DFT results

Calculations on trigonal PdNiIn2Bi (P3m1) with DFT-HSE06 yield a calculated bandgap of 0.00 eV.
With PBEsol+SOC, we obtain for rhombohedral TaCoNiAl (R-3m) (m/n superlattice, m = 2, n = 2) a calculated bandgap of 0.00 eV.
With DFT-HSE06, we obtain for tetragonal TiNbBi (P4/nmm) a calculated bandgap of 0.00 eV.
Calculations on cubic CrRuFeGa (F-43m) with N12 yield a calculated bandgap of 0.00 eV.